{"formula": "amorphous HfO2 with 6.7 OH per 100 Å² of surface", "case": "reaction O-[C4H12NSi]* + MoCl5 → O-MoCl4* + [C4H12NSi]Cl at a full inhibitor layer of bis(dimethylamino)dimethylsilane (bound by SiMe2(NMe2)2 + H* → SiC4H12N* + C2H7N; 1.7 per nm²), lateral cell area 1.19 nm², under 10 Pa of gas", "xc": "transition-state theory on HSE06-D3(BJ)//r2SCAN+rVV10", "remark": "not checked against measurements; an unconfirmed saddle; its electronic state is in doubt; one patch of a glass that a learned potential made; other bonds change too; with estimated vibrations", "log10 of the site-normalised net rate (s⁻¹) at 250 °C, parallel reactions not considered": 1.7, "log10 of the site-normalised net rate (s⁻¹) at 400 °C, parallel reactions not considered": 0.9, "log10 of the site-normalised net rate (s⁻¹) at 550 °C, parallel reactions not considered": 0.5}
{"formula": "clean GaN(11-20)", "case": "reaction NH3(g) → NH2* + H* (dissociative adsorption; NH2 goes to the Ga atom and H to the N atom) at two bonded surface atoms (bare Ga and bare N), 1.14 nm² cell", "xc": "ωB97M-V//r2SCAN+rVV10", "remark": "not checked against measurements", "pre-reaction adsorption energy, negative when bound [eV]": -1.73, "reaction energy with the separated reactants as the zero of energy, to the product [eV]": -1.41}
{"formula": "the gas-phase dissociative ionization e⁻ + SiPhF2 → SiF2 + Ph⁺ + 2 e⁻", "xc": "PBE0-D3(BJ)//ωB97X-D3(BJ)", "remark": "not checked against measurements", "thermochemical reaction threshold ΔE(0 K) [eV]": 10.56}
{"formula": "amorphous In2O3 (a-In2O3)", "case": "O atom (bonded to 4 In; 3.95 Å from the defect) at an O vacancy holding one H (charge +1; as H on metal; the missing O was bonded to 4 In; nearest metals In at 2.0 Å, In at 2.5 Å, In at 2.6 Å, In at 3.0 Å and In at 3.7 Å)", "xc": "HSE06 on r2SCAN geometries", "remark": "such values missed their lab check; a learned potential made the glass; the sign means little, as η is near 1", "oxygen-17 quadrupolar coupling C_Q [MHz]": -2.02}
{"formula": "amorphous InGaZnO4 (a-InGaZnO4)", "case": "O atom (neighbours Ga at 1.85 Å (which has 4 O), In at 2.12 Å (5 O), In at 2.19 Å (4 O); 3.22 Å from the defect) at an O vacancy (charge +1; the missing O was bonded to 1 In and 3 Zn; nearest metals Zn at 1.9 Å, Zn at 2.0 Å, In at 2.2 Å, Zn at 2.4 Å and Ga at 3.4 Å)", "xc": "HSE06 on r2SCAN geometries", "remark": "not checked against measurements; a learned potential made the glass; it may ionize in a larger cell; this form is never the stable one in HSE06", "contact hyperfine parameter for O-17 [MHz]": -113, "smallest-magnitude ¹⁷O A-tensor principal component [MHz]": -105, "¹⁷O hyperfine coupling Ayy (intermediate-magnitude principal value) [MHz]": -105, "¹⁷O hyperfine principal value (largest in magnitude) [MHz]": -129}
{"formula": "the gas-phase reaction Al(CH3CH(CH3)O)(CH3)2 + Si(OCH3)(OSiH3)3 → Al(CH3O)(CH3)2 + Si(OSiH3)3(OCH(CH3)2)", "case": "second reactant: a molecular model of a methoxy group; surface modeled: silica", "xc": "ωB97X-D3(BJ)", "d(Al–O) of the new bond in the first product [angstrom]": 1.70, "Mayer bond order of the first product's new aluminum–oxygen bond": 1.14, "charge on Al in the first product from Hirshfeld population analysis [e]": 0.62, "d(Si–O) of the new bond in the second product [angstrom]": 1.62, "MBO of the newly formed Si–O bond in product 2": 1.22, "q(Si) (Hirshfeld, reaction site, second product) [e]": 0.60}
{"formula": "wurtzite AlN", "sg": "P63mc", "case": "diffusion of interstitial manganese, path: the lowest for long-range travel within one plane, charge +2", "xc": "DFT (r2SCAN)", "remark": "not checked against measurements", "diffusion barrier [eV]": 1.26, "migration volume ΔVm = ∂Em/∂P [Å3]": 2.3}
{"formula": "clean InN(0001) with N adatoms", "case": "reaction 2 N (adatoms) → N2(g) (desorption of a group V dimer) at two adatoms in neighbouring hollows (bare N and bare N), not counting the cost of moving one adatom there from the 2×2 pattern, 1.30 nm² cell", "xc": "rev-vdW-DF2//r2SCAN+rVV10", "remark": "not checked against measurements", "overall reaction energy, products separated [eV]": -2.87, "reaction energy to the adsorbed products, before desorption [eV]": -3.01, "energy of desorption of the gaseous product [eV]": 0.15}
{"formula": "one Ag atom on substrate-free monolayer 1H-WS2 with an isolated O_S point defect in the top S sublayer", "case": "adsorbed from above, 81-atom sheet supercell", "xc": "HSE06+rVV10 on r2SCAN+rVV10 geometries", "ε_HOMO relative to E_vac on the atom's side [eV]": -4.46, "E_LUMO vs. vacuum level on the side with the atom [eV]": -3.82}
{"formula": "bare W(110)", "case": "Si2Cl6 adsorbed on a full inhibitor layer of (dimethylamino)trimethylsilane (bound by SiMe3(NMe2) → SiC5H14N* + ½ H2; 2.0 per nm²), less one molecule per cell,, 1.48 nm² cell", "xc": "rev-vdW-DF2//r2SCAN+rVV10", "remark": "not checked against measurements; its electronic state is in doubt", "E_ads of the molecule (negative = bound) [eV]": -0.79}
{"formula": "substrate-free Hf0.5Zr0.5O2 film 8 cation layers thick, cut parallel to the (100) plane of the monoclinic P21/c crystal", "case": "Hf planes alternating with Zr planes, no capping or adsorbates", "xc": "r2SCAN+rVV10", "remark": "not checked against measurements", "ECN of cation layer 1 from each surface, averaged over the two sides": 5.2, "ECN of cation layer 2 from each surface, averaged over the two sides": 6.7, "ECN of cation layer 3 from each surface, averaged over the two sides": 6.8, "ECN of cation layer 4 from each surface, averaged over the two sides": 6.8}
{"formula": "gaseous GaH(NMe2)2", "case": "name: bis(dimethylamido)hydridogallium", "xc": "binary-encounter-Bethe (BEB) theory on Hartree-Fock orbitals with an ωB97M-V threshold", "remark": "not checked against measurements", "total electron ionization (EI) cross-section maximum [Å²]": 18.7, "energy of the electron-impact ionisation cross-section maximum [eV]": 76}
{"formula": "La-doped HfO2/SiO2/Si(001)", "case": "Si atom (bonded to 4 Si at 2.35 to 2.36 Å; 7.2 Å into the Si from the Si/SiO2 interface at the channel's lower face) in a stack", "xc": "HSE06 ΔSCF", "remark": "atoms' shifts narrowly missed their lab check; one small model of the interface; the frozen core made Si's shifts 12% too large in test molecules", "ΔBE(Si 2p) vs. the mean in the Si interior [eV]": -0.01}
{"formula": "SiO2/4H-SiC(11-20)", "case": "O atom (bonded to 1 C at 1.20 Å; bonded to the added C; 1.8 Å into the amorphous SiO2 from the interface) at interstitial C (charge 0; 0.8 Å into the amorphous SiO2 from the interface) in a stack", "xc": "hybrid DFT (HSE06)", "remark": "one small model of the interface; atoms move off their sites", "net charge on O from ground-state IAO population analysis [e]": -0.39}
{"formula": "Si(100)-(2×1) with two Cl atoms per dimer, one at each end", "case": "surface Cl atom (bonded to Ga of the adsorbate; 2.6 Å above the adsorbate-free surface's top heavy atom) beside reacted GaMe3 (split into C2H6ClGa (with Cl from the slab, with no bond to the surface) and CH3 (on Si)), adsorption density 0.85 nm⁻²", "xc": "r2SCAN on r2SCAN+rVV10 geometries", "remark": "other products may be lower", "ground-state QTAIM charge of Cl [e]": -0.63, "Q_Bader of Cl (final state, incl. core-hole charge) [e]": 0.10}
{"formula": "bare Si(100), with buckled dimers (p(2×2)) versus dried amorphous SiO2, with strained, exposed Si and 1.4 free OH per nm²", "case": "initial uptake of SiH3Cl with no inhibitor, at 10 Pa precursor", "xc": "transition-state theory on optB88-vdW//r2SCAN+rVV10 (no better than guessing on published processes)", "remark": "r2SCAN+rVV10 missed its lab check on sticking probabilities; first steps on ideal surfaces, not a film's selectivity; one patch of a glass that a learned potential made; the limits are for a further step that takes 1 s or no time; the slab has a lower form; this approach missed its lab check on selectivity", "lower bound on log10 of the ratio of the uptake rate on bare Si to that on dried SiO2 at 400 °C": 1.1, "lower bound on log10 of the ratio of the uptake rate on bare Si to that on dried SiO2 at 500 °C": 0.9, "lower bound on log10 of the ratio of the uptake rate on bare Si to that on dried SiO2 at 600 °C": 0.1, "upper bound on the base-10 logarithm of the ratio of the uptake rate on adsorbate-free silicon to that on dried SiO2 at 400 °C": 3.3, "upper bound on the base-10 logarithm of the ratio of the uptake rate on adsorbate-free silicon to that on dried SiO2 at 500 °C": 2.8, "upper bound on the base-10 logarithm of the ratio of the uptake rate on adsorbate-free silicon to that on dried SiO2 at 600 °C": 1.7}